First-principles data

Compound  Space group  Case  experiment  Functional  Remark  Formation energy from the elements [eV atom⁻¹]
AsBaPRu₂  I4mm, tetragonal  -  -  DFT-r2SCAN  -  -0.95
Au9Zn2  C2/m  -  -  vdW-DF-cx  doubtful: it includes the strain energy of another functional's geometry  -0.10
Al₅CoRh₄  P4/mmm, tetragonal  -  -  DFT-PBEsol  -  -0.99
Co2P  Fm-3m  -  Co2P (Pnma): formation enthalpy -45 kcal/mol (298 K)  DFT-HSE06  -  -0.25
Co₃Fe₃Ni₂Pt₂  Pm, monoclinic  -  -  mBEEF  doubtful: it includes the strain energy of another functional's geometry  -0.19
AlCrPt  P6₃/mmc, hexagonal  -  -  DFT-r2SCAN  not the ground state  -0.65
CrMn₂Pd  Fm3̄m, cubic  -  -  DFT-r2SCAN  -  0.07
AgIr₃NiRh  Amm2, orthorhombic  -  -  BEEF-vdW  -  0.37
AgInSc₄Zn₂  R3̄m, rhombohedral  -  -  AM05  doubtful: it includes the strain energy of another functional's geometry  -0.36
Ba2LaAcO4I2  Amm2  -  -  DFT-PBEsol  -  -2.93
Ag₃F₆Rb  Cmmm, orthorhombic  -  -  SevenNet-l3i5 (machine-learned potential)  -  -1.51
Ag3CuIn4Te8  P-4  -  -  DFT-PBEsol  -  -0.22
GaY₃Zn₂  P3̄m1, trigonal  -  -  SevenNet-0 (machine-learned potential)  -  -0.48
CoFeNi₆  P4/mmm, tetragonal  -  -  DFT-HSE06  -  -0.19
AlCa₂Ga₃Zn₄  C222, orthorhombic  -  -  optB86b-vdW  doubtful: it includes the strain energy of another functional's geometry  -0.34
CdHg₂S₃  Cc, monoclinic  -  -  DFT-r2SCAN  -  -0.39
CrRh12Zn3  P4/mmm  -  -  PET-OMat-S (machine-learned potential)  -  -0.12
MnPd₉Ta₂  I4/mmm, tetragonal  ordered I4/mmm structure with 67% unlike-atom pairs  -  DFT-r2SCAN  not the ground state  -0.46
Au₃Pd₃V₂  Fmmm, orthorhombic  -  -  r2SCAN+rVV10  -  -0.18
Co₁₀CuNi  Cm, monoclinic  -  -  DFT (LDA)  doubtful: it includes the strain energy of another functional's geometry  0.04
Ag₂HgSeSiTe₃  Cm, monoclinic  ordered Cm structure with 50% unlike-atom pairs  -  DFT-PBEsol  -  -0.04
Ca₂CsKP₂  P4mm, tetragonal  -  -  DFT-PBEsol  -  -0.80
Cu₂MnSe₄Y  I4̄2m, tetragonal  -  -  DFT (LDA)  doubtful: it includes the strain energy of another functional's geometry  -0.48
Sr3PbO4  Pm-3m  -  -  DFT-r2SCAN  -  -2.52